When a scandium dopant on a germanium site (Sc_Ge) in rutile GeO2 (charge 0, spin 1/2, about Cs symmetry, nucleus: O with 3 Ge at 1.87 to 1.92 Å, 2.55 Å from the atom with the most spin, mean of 2 alike) is calculated with HSE06, the ¹⁷O Fermi contact term is -3.36 MHz, the ¹⁷O dipolar hyperfine coupling T (A∥ = a_iso + 2T) is -6.43 MHz, the CQ(¹⁷O) is 7.43 MHz, the EFG asymmetry parameter η is 0.04, the Voronoi atomic spin population ρ is 0.032 electrons and the l = 0 projected spin population in the atom's PAW sphere is 0.001 electrons. We ran G0W0@ωB97X-D3(BJ)//ωB97X-D3(BJ) on gaseous POI (name: iodooxophosphorus) (remark: not checked against measurements) and found that its ionization energy of occupied level 7, counted from the highest, degenerate levels grouped is 22.1 eV and its ionization energy of occupied level 8, counted from the highest, degenerate levels grouped is 31.4 eV.